lithium astatide (space group P6_3mc) by r²SCAN+rVV10 => ΔE (rock salt − this phase) -10 meV per atom
zinc-blende MgSe (space group F-43m) by r²SCAN+rVV10 => ΔE (rock salt − this phase) -24 meV per atom